Computed values

NiPdF2 (R-3m, no. 166) | r2SCAN+U+rVV10 | real part of the dielectric constant at a wavelength of 633 nm -2.1 | imaginary part of the dielectric function at 633 nm 4.3
C14H18Cl2N2O2Pd (P21/c, no. 14) | r2SCAN+rVV10 | m_h* along a 2.5 m_e | hole mass along the b-axis 13 m_e
phase Pi Al3Si2O7(OH)3 | r²SCAN | energy separation between the two highest valence bands 0.00 eV
NaSb(SO4)2 (C2/m, no. 12) | r²SCAN | avg. Bader charge (Na) 0.91 e | avg. Bader charge (Sb) 2.18 e | avg. Bader charge (S) 4.06 e | avg. Bader charge (O) -1.40 e
Y5Al2Te (I4/mcm, no. 140) | r²SCAN | product of resistivity and electron mean free path along the least favourable axis 32.5 ×10⁻¹⁶ Ω m² | transport spin polarization P_t 38 %
C10H9CuN2O8 (P-1, no. 2) | r2SCAN+rVV10 | avg. Bader charge (N) -0.86 e | avg. Bader charge (H) 0.51 e | avg. Bader charge (Cu) 0.69 e | avg. Bader charge (C) 0.63 e | avg. Bader charge (O) -1.23 e
ZrNi4Ag (F-43m) | r²SCAN | Zr-site V_zz 0.00 ×10²¹ V/m² | Ni-site V_zz -1.42 ×10²¹ V/m² | Ni-site field-gradient asymmetry parameter 0.00 | Ni NQCC (absolute value) 5.57 MHz | highest-frequency Ni NQR line 2.79 MHz | Ag-site V_zz 0.00 ×10²¹ V/m²
Ta2O3(SO3)2 (P21/c, no. 14) | r²SCAN | shear modulus 38.8 GPa | modulus of elasticity in tension 98.9 GPa | transverse contraction ratio 0.27 | density ρ 5.20 g/cm³ | bulk modulus B 72.7 GPa | universal elastic anisotropy (A_U) 0.56